compound; case; theory; remark; result
a-In–Ga–Zn–O with cation ratio In:Ga:Zn = 4:1:1; "O atom (of a hydroxyl; neighbours Zn at 2.07 Å (which has 5 O), In at 2.25 Å (6 O), In at 2.31 Å (6 O); H at 0.969 Å; 0.97 Å from the defect) at interstitial H (charge -1; as a hydroxyl; nearest metals Zn at 2.4 Å, In at 2.5 Å, Zn at 2.7 Å, In at 2.8 Å and In at 3.0 Å)"; HSE06 ΔSCF on r2SCAN geometries; "a learned potential made the glass; it may ionize in a larger cell; metals trap two of the electrons, and in HSE06 such forms are almost never as stable as charge +1; without the cell's charged background, about 0.2 eV higher per unit of positive charge"; ΔE_B(O 1s) with respect to the pristine-film O average 1.17 eV
fluorine substituting for oxygen in amorphous indium zinc oxide with In:Zn = 2:1; charge +1, as a fluoride ion, with F bonded to Zn at 2.10 Å, In at 2.14 Å, In at 2.18 Å; DFT (r2SCAN); a learned potential made the glass; "ω_max of the defect (harmonic, host fixed) 416 cm^-1; net Bader charge of that fluorine atom -0.80 e"